Simulation summary

At the r2SCAN with HSE06 band edges level, a Zr3Au contact on Ge(110) (remark: this method failed its lab check) shows a Φ_Bn of 0.53 eV and a Φ_Bp of 0.12 eV.
According to r2SCAN with HSE06 band edges, a Gd3Si5 contact on Si(100), with interfacial Hf (remark: this method failed its lab check; 4f levels left out) has a Φ_Bn of 0.26 eV and a Φ_Bp of 0.86 eV.
At the r2SCAN+rVV10 with HSE06 band edges level, Mg2Si(111) contacted by NiGe(101) (remark: this method failed a lab check: a barrier's change between two metals on one substrate) shows a Φ_Bn of -0.05 eV and a Φ_Bp of 0.59 eV.
At the r2SCAN with hybrid band edges level, amorphous Al2Si2O7 on monolayer WS2 (remark: a learned potential made the glass; this method failed its lab check) shows a conduction band offset (Al2Si2O7 relative to WS2) of 2.26 eV and a valence band offset (barrier for holes) of 4.204 eV.
At the r2SCAN with HSE06 band edges level, a NbPd3 contact on GaAs(100) (remark: this method failed its lab check) shows a Φ_Bn of 0.59 eV and a Φ_Bp of 0.64 eV.
According to r2SCAN+rVV10 with HSE06 band edges, the ML GeS/VTe2 interface (remark: this method failed a lab check: a barrier's change between two contacts, against spectra) has a Φ_Bn of 1.653 eV and a Φ_Bp of 0.747 eV.
At the r2SCAN with HSE06 band edges level, a TiSb2 contact on GaAs(110) (remark: this method failed its lab check) shows a Φ_Bn of 0.56 eV and a Φ_Bp of 0.67 eV.
According to r2SCAN with HSE06 band edges, a CoPt contact on β-Ga2O3(100) (remark: this method failed its lab check) has a Φ_Bn of 1.14 eV and a Φ_Bp of 3.04 eV.
At the r2SCAN with HSE06 band edges level, a Ni5Ga3 contact on F-terminated diamond(100) (remark: this method failed its lab check) shows a Φ_Bn of 1.38 eV and a Φ_Bp of 3.92 eV.
According to r2SCAN with HSE06 band edges, a Sc contact on InP(110) (remark: this method failed a lab check: a barrier's change between two contacts on one III–V crystal; this method failed a lab check: a barrier's change between two nitrides or other such compounds on Si or Ge) has a Φ_Bn of 0.14 eV and a Φ_Bp of 1.19 eV.
According to r2SCAN with HSE06 band edges, a Zr5Pb3 contact on ZnO(0001) (remark: this method failed its lab check) has a Φ_Bn of -0.84 eV and a Φ_Bp of 3.34 eV.
At the r2SCAN with HSE06 band edges level, MgB2 on 6H-SiC(000-1) (remark: this method failed its lab check) shows a Φ_Bn of 1.54 eV and a Φ_Bp of 1.37 eV.
According to r2SCAN+rVV10 with HSE06 band edges, Te(10-10) contacted by TiSe(10-10) (remark: this method failed a lab check: a barrier's change between two metals on one substrate) has a Φ_Bn of 0.34 eV and a Φ_Bp of 0.07 eV.
At the r2SCAN+rVV10 with HSE06 band edges level, Lu2Ti2O7(110) contacted by Mo3Al2C(110) (remark: this method failed a lab check: a barrier's change between two metals on one substrate) shows a Φ_Bn of 0.52 eV and a Φ_Bp of 3.76 eV.
At the r2SCAN with HSE06 band edges level, La2Ni3 on ZnO(0001) (remark: this method failed its lab check) shows a Φ_Bn of -0.46 eV and a Φ_Bp of 2.96 eV.
According to r2SCAN+rVV10 with HSE06 band edges, Ni(001) on BaSO4(001) (baryte structure) has a Φ_Bn of 3.86 eV.